Computed values

Q: What does HSE give for the (10-11) surface of rhombohedral intermetallic Ta$_{6}$Al$_{7}$ (R-3m, #166) (d$_{slab}$ = 13.1 Å)?
A: The WF is 3.98 eV.